DFT results

| Compound | Space group | System | Functional | Remark | Result |
|---|---|---|---|---|---|
| bare amorphous InGaZnO4 | - | F atom (bonded to Si, and to Zn of the surface) of intact adsorbed SiF4, coverage 0.86 per nm² | r2SCAN ΔSCF on r2SCAN+rVV10 geometries | its lab check passed, but had no case like this; one small patch, and a learned potential made the glass | EB(F 1s) (adsorbate-free surface E_vac = 0, calibrated to one experimental line) 691.60 eV |
| NH₂/NH-terminated β-Si₃N₄(0001) (6.0 NH₂ nm⁻², 6.0 NH nm⁻²) | - | band of the twist of CH2 bonded to two C (one mode per cell) at the reacting site after the step N-H* + Si(nPr)Cl3 → N-Si(nPr)Cl2* + HCl, 1.5 nm² supercell | DFT-PBEsol | not checked against measurements; the product may have lower forms; rough, from few k-points | infrared intensity per cell, sum of the two in-plane polarizations 1.3 km/mol |
| amorphous SiO₂ surface model (OH coverage = 4.1 nm⁻²) | - | band of the bend of OH bonded to Si (the highest in wavenumber of 3 such; one mode per cell) at the reacting site before the step O-H* + SiH3(NiPr2) → O-SiH3* + HNiPr2, 1.5 nm² supercell | DFT-PBEsol | not checked against measurements; one small patch, and a learned potential made the glass | surface-normal component of the infrared intensity per cell 29 km/mol |
| hydroxylated (010) surface of β-Ga₂O₃ with terminal and bridging OH densities of 5.8 and 5.8 nm⁻², respectively | - | reaction O-GaMe2* + N2O → O-GaMe(OMe)* + N2 (oxidant's insertion; following O-H* + GaMe3 → O-GaMe2* + CH4; the grafted Ga is bonded to one O and one OH of the surface), surface cell area 1.37 nm² | transition-state theory on r2SCAN+rVV10 | not checked against measurements | common logarithm of the barrier-crossing frequency per free site, in s⁻¹, from the gas at 1 Torr and 100 °C -20.1; common logarithm of the barrier-crossing frequency per free site, in s⁻¹, from the gas at 1 Torr and 200 °C -15.1; common logarithm of the barrier-crossing frequency per free site, in s⁻¹, from the gas at 1 Torr and 300 °C -11.9; common logarithm of the barrier-crossing frequency per free site, in s⁻¹, from the gas at 1 Torr and 400 °C -9.6; log10(k/s⁻¹) from the adsorbed state at 100 °C -15.1; log10(k/s⁻¹) from the adsorbed state at 200 °C -9.1 |
| bare α-Al2O3(0001) | - | surface Al atom (bonded to 3 O, and to C of the adsorbate; 0.4 Å above the adsorbate-free surface's top heavy atom) beside intact adsorbed GaMe3, coverage 0.73 per nm² | HSE06 ΔSCF on r2SCAN+rVV10 geometries | its lab check passed, but had no case like this; its calibration, in a metal, may not carry over; at best metastable, as a reacted form is lower | EB(Al 2p3/2) (adsorbate-free surface E_vac = 0, calibrated to one experimental line) 78.60 eV |
| cubic SiC (3C, F-43m) doped with 4.5×10²⁰ cm⁻³ In (0.926% of the C sites) | - | periodic dopants in the neutral charge state, lattice vectors of the r2SCAN-relaxed undoped host, spin-orbit effects omitted | TASK on r2SCAN geometries | not checked against measurements | calculated mean energy of the majority-spin In p level in the gap (above the valence band edge) 1.33 eV; calculated bottom of the majority-spin In p level in the gap (above the valence band edge) 1.28 eV; calculated top of the majority-spin In p level in the gap (above the valence band edge) 1.38 eV; in-gap In p-level filling (majority spin) 100 %; share on In of the majority-spin In p level in the gap 31 % |
| splitting of a free RuO₂F molecule into neutral RuO₂ and F fragments | - | - | ωB97M-V//ωB97X-D3(BJ) | not checked against measurements | BDE at 0 K 3.86 eV |
| otherwise hydrogen-terminated Ge(001) 2x1 surface | - | reaction C2H4(g) → C2H4* (addition to dangling bonds; one C atom bonds to each site) at the two atoms of one dimer (bare Ge and bare Ge), surface cell area 2.56 nm² | HSE06-D3(BJ)//r2SCAN+rVV10 with a ωB97M-V cluster correction | r2SCAN+rVV10 missed its lab check on barriers | transition-state energy relative to the adsorbed state 0.51 eV; relative energy of the transition state (zero = separated reactants) -0.16 eV; reverse activation energy 1.36 eV |
| surface reaction SiN(ads) → N(ads) + Si(ads) on Ru(10-15) | - | - | optB88-vdW//rev-vdW-DF2 | not checked against measurements | energy change of the surface reaction, each species adsorbed on its own -0.65 eV |
| neutral Ne atom interacting with a neutral Cs atom in vacuum | - | lowest-energy state found, with respect to the isolated atoms | scalar-relativistic r2SCAN | not checked against measurements | V(r = 2 Å) 2.796 eV; V(r = 2.2 Å) 1.340 eV; V(r = 2.4 Å) 0.627 eV; V(r = 2.6 Å) 0.291 eV; V(r = 2.8 Å) 0.137 eV; V(r = 3 Å) 0.068 eV |
| cubic titanium nitride TiN | Fm-3m, #225 | vacancy-assisted Co migration, replacing titanium, with a titanium-site vacancy as its partner | HSE06 on r2SCAN geometries | not checked against measurements; a hybrid on so coarse a k-mesh is unreliable in a metal; activation energies built on it missed their lab check | migration energy for three-dimensional diffusion 3.14 eV |
| H-free amorphous silicon oxycarbide with 9 at.% C (Si₄₂C₁₀O₆₄ model) | - | one Ne atom, transition state, bottleneck of one cell, ring atoms: 6 Si, 1 C and 5 O, center to nearest atom of unperturbed glass: 1.73 Å, shortest contact: 2.27 Å for Ne–O | r2SCAN+rVV10 | the glass is a bond-switching model | highest harmonic normal-mode frequency of the gas species with the glass network fixed 340 1/cm; 2nd highest harmonic vibrational wavenumber of the guest in the rigid glass 290 1/cm |